compound, theory, remark, result
P42/mbc PdSe(001) on I-42d CdGeAs2(100), r2SCAN+rVV10 with HSE06 band edges, -, valence offset (film less substrate) -0.43 eV; conduction offset (film less substrate) 0.03 eV
Fm-3m CeO2(110) on P-4m2 HgCdTe2(100) [zincblende (110)], r2SCAN+rVV10, -, work of separation 0.51 J/m²; shortest distance across 2.22 Å; interface dipole -1.75 eV
film of Ta3AlC2(0001) on ThP(100), r2SCAN+rVV10, -, work of separation 2.87 J/m²; shortest distance across 2.58 Å; contact potential 2.22 eV
amorphous Ga0.6Zr0.4O1.46N0.16 on monolayer WSe2, r²SCAN, a learned potential made the glass; this method failed its lab check, insulator density 5.062 g/cm³; insulator's optical permittivity 4.025
LaBr3(10-11) on a V2Se9(110) substrate, r2SCAN+rVV10 with HSE06 band edges, -, valence offset (film less substrate) -1.57 eV; conduction offset (film less substrate) 1.30 eV
film of Ti5Si3 on Ge(111), r2SCAN with HSE06 band edges, -, electron barrier 0.53 eV; hole barrier 0.12 eV
bilayer CuTe2Br, r2SCAN+rVV10, -, work of separation 0.323 J/m²; shear stiffness 21.1 GPa/nm; gap between the layers' outermost nuclei 2.536 Å
Pm-3m LuMg(100) on Fm-3m PbS(100), r2SCAN+rVV10, -, shortest distance across 2.47 Å
film of a-Be0.7Ta0.3O1.45 on 4H-SiC, r2SCAN with hybrid band edges, a learned potential made the glass, hole barrier 2.676 eV
PbS(111) on a NiTiO3(0001) substrate, r2SCAN+rVV10 with HSE06 band edges, -, valence offset (film less substrate) 2.71 eV
film of W5Si3 on Ge(110), r²SCAN, -, interface energy 1.41 J/m²
film of HfMo2 on α-Ga2O3(11-20), r²SCAN, -, interface energy -3.22 J/m²